Task: estimate the r²SCAN on HSE06 geometries result for a Cd-for-Al substitution (CdAl) in alpha-Al2O3 in No. 167 (charge +1, spin 1, about C3 symmetry, nucleus: O with 3 Al at 1.88 to 2.01 Å and 1 Cd at 2.15 Å, with the most spin, mean of 3 alike).
Answer: ¹⁷O quadrupolar coupling constant CQ -3.84 MHz and N↑ − N↓ in the atom's Voronoi cell 0.249 electrons

Q: What does r²SCAN on HSE06 geometries give for the Al-Ge pair (AlLa–GeLa) in hexagonal La2O3 in No. 164 (charge 0, spin 1/2, about C1 symmetry, nucleus: O with 5 La at 2.43 to 2.80 Å, 3.11 Å from the atom with the most spin, mean of 2 alike) (remark: this charge is never the stable one)?
A: The ¹⁷O quadrupolar coupling constant CQ is 0.97 MHz and the N↑ − N↓ in the atom's Voronoi cell is 0.038 electrons.

Task: estimate the HSE result for a Ca-for-Y substitution (CaY) in cubic Y2O3 (charge 0, spin 1/2, on the Y site with 6 O at a mean 2.28 Å, about C1 symmetry, nucleus: O with 4 Y at 2.25 to 2.33 Å, 2.84 Å from the atom with the most spin) (remark: a lower, rearranged state exists; the sign means little, as η is near 1).
Answer: ¹⁷O quadrupolar coupling constant CQ 0.84 MHz and asymmetry parameter η 0.90

Task: estimate the HSE result for C on O's site next to Mg on Hf's site in monoclinic HfO2 in P21/c (charge 0, spin 1, on the O site with 3 Hf at a mean 2.08 Å, about C1 symmetry, nucleus: O with 3 Hf at 2.02 to 2.11 Å, 2.73 Å from the atom with the most spin) (remark: the ground state is unsure; the sign means little, as η is near 1).
Answer: ¹⁷O quadrupolar coupling constant CQ -0.83 MHz and asymmetry parameter η 0.93

Q: What does r²SCAN on HSE06 geometries give for Ag on Zr's site in monoclinic ZrO2 in P21/c (charge +2, spin 1/2, about C1 symmetry, nucleus: O with 1 Ag at 2.06 Å and 3 Zr at 2.19 to 2.38 Å, 2.72 Å from the atom with the most spin) (remark: a lower, rearranged state exists)?
A: The ¹⁷O quadrupolar coupling constant CQ is -7.53 MHz and the N↑ − N↓ in the atom's Voronoi cell is 0.031 electrons.

Q: What does r²SCAN on HSE06 geometries give for Al on Si's site in ZrSiO4 in I41/amd (charge +1, spin 1, about C2 symmetry, nucleus: O with 1 Si at 1.63 Å and 2 Zr at 2.14 to 2.28 Å, 2.81 Å from the atom with the most spin, mean of 2 alike) (remark: a lower, rearranged state exists)?
A: The ¹⁷O quadrupolar coupling constant CQ is -2.25 MHz and the N↑ − N↓ in the atom's Voronoi cell is 0.035 electrons.

Task: estimate the r²SCAN on HSE06 geometries result for a Rh-for-Mg substitution (RhMg) in B1 MgO (charge +2, spin 1/2, about D4h symmetry, nucleus: O with 6 Mg at 2.05 to 2.13 Å, 4.68 Å from the atom with the most spin, mean of 8 alike).
Answer: ¹⁷O quadrupolar coupling constant CQ -0.32 MHz and N↑ − N↓ in the atom's Voronoi cell 0.003 electrons

Task: estimate the r²SCAN on HSE06 geometries result for the B-H pair (B_Si–H_i) in zircon-type HfSiO4 (charge +1, spin 1/2, about C1 symmetry, nucleus: O with 1 Si at 1.63 Å and 2 Hf at 2.09 to 2.33 Å, 2.87 Å from the atom with the most spin) (remark: the sign means little, as η is near 1).
Answer: ¹⁷O quadrupolar coupling constant CQ -2.54 MHz

Q: What does r²SCAN on HSE06 geometries give for Fe on Ga's site next to S on O's site in beta-Ga2O3 in C2/m (charge +2, spin 5/2, on the O site with 3 Ga at a mean 1.91 Å and the Ga site with 6 O at a mean 2.00 Å, about C1 symmetry, nucleus: O with 2 Ga at 1.84 to 1.96 Å and 1 Fe at 1.94 Å, 1.94 Å from the atom with the most spin)?
A: The ¹⁷O quadrupolar coupling constant CQ is 4.27 MHz and the N↑ − N↓ in the atom's Voronoi cell is 0.164 electrons.

Task: estimate the r²SCAN on HSE06 geometries result for the Cu-Si pair (CuZn–SiZn) in wurtzite ZnO (charge +2, spin 1/2, about C1 symmetry, nucleus: O with 1 Si at 1.64 Å and 2 Zn at 2.07 to 2.09 Å, 2.51 Å from the atom with the most spin).
Answer: ¹⁷O quadrupolar coupling constant CQ -2.94 MHz and N↑ − N↓ in the atom's Voronoi cell -0.002 electrons

Q: What does r²SCAN on HSE06 geometries give for an Os-for-Ti substitution (OsTi) in rutile (TiO2) (charge +3, spin 1/2, about D2h symmetry, nucleus: O with 1 Os at 1.88 Å and 2 Ti at 2.07 to 2.09 Å, 1.88 Å from the atom with the most spin, mean of 4 alike)?
A: The ¹⁷O quadrupolar coupling constant CQ is -2.15 MHz and the N↑ − N↓ in the atom's Voronoi cell is 0.080 electrons.

Task: estimate the r²SCAN on HSE06 geometries result for the C-Y pair (CO–YHf) in ordered Hf0.5Zr0.5O2 in No. 7 (polar orthorhombic phase, Hf and Zr in alternate (001) planes, charge 0, spin 1/2, on the O site with 2 Hf and 2 Zr at a mean 2.19 Å, about C1 symmetry, nucleus: O with 2 Zr at 1.99 to 2.15 Å and 1 Y at 2.25 Å, 2.62 Å from the atom with the most spin) (remark: this charge is never the stable one; the sign means little, as η is near 1).
Answer: ¹⁷O quadrupolar coupling constant CQ 0.99 MHz